Computed values

- ZnEt2 adsorbed on W(110), with half a layer of O in threefold hollows (2×1), molecular adsorption, coverage 0.88 nm⁻²: r²SCAN+rVV10 (remark: at best metastable, as a reacted form is lower in r2SCAN+rVV10) shortest Zn(adsorbate)-W(surface) bond length 2.69 Å, shortest C(adsorbate)-W(surface) bond length 2.39 Å, largest change in Zn-C bond length on adsorption 0.230 Å, maximum change in C–C bond length upon adsorption -0.010 Å